First-principles data

cubic trivanadium silicide; DFT (r2SCAN); formation energy: -0.51 eV per atom; vs observed: formation enthalpy = -150.62 kJ/mol (298 K)
Heusler InCu$_{2}$Ti (Fm$\bar{3}$m); DFT-PBEsol; formation energy: -0.15 eV per atom
ordered In$_{0.25}$Ga$_{0.75}$P (P$\bar{4}$m2); rSCAN (remark: doubtful: it includes the strain energy of another functional's geometry); formation energy: -0.46 eV per atom
NbTaCN (Pmm2); DFT (r2SCAN); formation energy: -0.84 eV per atom
Al$_{2}$GaAsSb$_{2}$ (I$\bar{4}$m2); TPSS (remark: doubtful: it includes the strain energy of another functional's geometry); formation energy: -0.22 eV per atom
IrCu (P$\bar{6}$m2); PET-OMAD-S (machine-learned potential); formation energy: 0.10 eV per atom
NbVC (P3m1); DFT (r2SCAN); formation energy: -0.55 eV per atom
Li2AgGe (F-43m); MS2 (remark: doubtful: it includes the strain energy of another functional's geometry); formation energy: -0.32 eV per atom
SiTi$_{3}$N$_{2}$ (Amm2); PET-OMat-S (machine-learned potential); formation energy: -1.05 eV per atom
CuAl2-type In$_{2}$Ag; DFT-PBE; formation energy: -0.03 eV per atom
Al2NP (Pmc21); DFT-PBE; formation energy: -0.84 eV per atom
Cu$_{2}$ZnGe (Fm$\bar{3}$m); DFT (LDA); formation energy: 0.08 eV per atom